{"formula": "InScO₃", "sg": "R3c, #161", "xc": "DFT (PBE)", "ΔE_f [eV per atom]": -2.52}
{"formula": "H2InFeO4", "sg": "Pm", "xc": "DFT (PBEsol)", "ΔE_f [eV per atom]": -1.30}
{"formula": "Mg₃Zn₃SSe₅", "sg": "P3m1, #156", "xc": "PET-OMAD-S (machine-learned potential)", "ΔE_f [eV per atom]": -0.94}
{"formula": "Ge11Si", "sg": "Cm", "xc": "RPBE", "remark": "doubtful: it includes the strain energy of another functional's geometry", "ΔE_f [eV per atom]": 0.01}
{"formula": "La₂CF", "sg": "R3̄m, #166", "xc": "DFT (r2SCAN)", "remark": "doubtful: it includes the strain energy of another functional's geometry", "ΔE_f [eV per atom]": -1.72}
{"formula": "TiSnS₂Se₂", "sg": "P3m1, #156", "xc": "DFT (PBEsol)", "remark": "doubtful: it includes the strain energy of another functional's geometry", "ΔE_f [eV per atom]": -0.78}
{"formula": "Sc₂TaBiO₈", "sg": "I4̄, #82", "xc": "r²SCAN+rVV10", "ΔE_f [eV per atom]": -2.83}
{"formula": "ordered Ge₀.₂₅Si₀.₇₅O₂", "sg": "Fmm2, #42", "xc": "rSCAN", "remark": "doubtful: it includes the strain energy of another functional's geometry", "ΔE_f [eV per atom]": -2.59}
{"formula": "ordered MgZr₀.₅Ti₀.₅O₃", "sg": "P4/mmm, #123", "xc": "DFT (PBEsol)", "ΔE_f [eV per atom]": -2.58}
{"formula": "CrHfCN", "sg": "R3m, #160", "xc": "MS2", "remark": "not the ground state; doubtful: it includes the strain energy of another functional's geometry", "ΔE_f [eV per atom]": -0.85}
{"formula": "Ge₂SbGaTe₅", "sg": "P3m1, #156", "xc": "SCAN", "remark": "doubtful: it includes the strain energy of another functional's geometry", "ΔE_f [eV per atom]": -0.07}
{"formula": "GaAl₂N₃", "sg": "Cm, #8", "case": "Cm atomic arrangement with 44% mixed pairs", "xc": "MACE-MPA-0 (machine-learned potential)", "ΔE_f [eV per atom]": -1.15}
{"formula": "Fe₂PtNi", "sg": "P4mm, #99", "xc": "DFT (PBEsol)", "ΔE_f [eV per atom]": -0.09}
{"formula": "LaAgTi₂O₆", "sg": "P4/mmm, #123", "xc": "DFT (PBEsol)", "remark": "doubtful: it includes the strain energy of another functional's geometry", "ΔE_f [eV per atom]": -2.81}
{"formula": "Ge₂SbAlTe₅", "sg": "P3m1, #156", "xc": "DFT (r2SCAN)", "remark": "doubtful: it includes the strain energy of another functional's geometry", "ΔE_f [eV per atom]": -0.14}
{"formula": "CuBeAs", "sg": "P63/mmc", "xc": "DFT (PBEsol)", "ΔE_f [eV per atom]": 0.25}